Simulation summary

We ran r2SCAN+rVV10 on the reaction O-H* + MoCl5 → O-MoCl4* + HCl at a full inhibitor layer of pinacolborane (bound by HBpin + H* → BC6H12O2* + H2; 2.8 per nm²), less one molecule per cell, on a-SiO2 (4.1 OH/nm²) (1.45 nm² supercell) (remark: one patch of a glass that a learned potential made; the slab has a lower form) and found that its net Bader charge of the reacting O atom at the TS is -1.38 e, its net Bader charge of the reacting H atom at the TS is 0.48 e, its net Bader charge of the reacting Mo atom at the TS is 2.19 e and its net Bader charge of the reacting Cl atom at the TS is -0.48 e.
When the reaction O-[C4H12NSi]* + HfCl4 → O-HfCl3* + [C4H12NSi]Cl at a full inhibitor layer of bis(dimethylamino)dimethylsilane (bound by SiMe2(NMe2)2 + H* → SiC4H12N* + C2H7N; 1.8 per nm²), less one molecule per cell, on amorphous Al2O3 with 7.2 OH per nm² (1.11 nm² cell) is calculated with r2SCAN+rVV10 (remark: an unconfirmed saddle; one patch of a glass that a learned potential made; the slab has a lower form), the net Bader charge of the reacting O atom at the TS is -1.43 e, the net Bader charge of the reacting Si atom at the TS is 2.95 e, the net Bader charge of the reacting Hf atom at the TS is 2.50 e and the net Bader charge of the reacting Cl atom at the TS is -0.74 e.
We ran r2SCAN+rVV10 on the reaction O-[C4H12NSi]* + MoCl5 → O-MoCl4* + [C4H12NSi]Cl at a full inhibitor layer of bis(dimethylamino)dimethylsilane (bound by SiMe2(NMe2)2 + H* → SiC4H12N* + C2H7N; 1.4 per nm²), less one molecule per cell, on Cu2O(100) with a bridging OH density of 5.6 nm⁻², as a model of the native oxide on Cu (1.43 nm² supercell) and found that its net Bader charge of the reacting O atom at the TS is -1.23 e, its net Bader charge of the reacting Si atom at the TS is 2.98 e, its net Bader charge of the reacting Mo atom at the TS is 1.87 e and its net Bader charge of the reacting Cl atom at the TS is -0.64 e.
When the etch step *Al + *OH + HF(g) → *Al-F + H2O(g) (HF turning OH into H2O) on AlN(0001) with 75% of the surface Al atoms terminated by OH and 25% by H2O (1.00 nm² surface cell) is calculated with r2SCAN+rVV10 (remark: the polar slab has an unscreened field; the surface is metastable, as it has a lower form), the Bader charge of the reacting O at the TS is -1.43 e, the Bader charge of the reacting F at the TS is -0.80 e and the Bader charge of the reacting H at the TS is 0.70 e.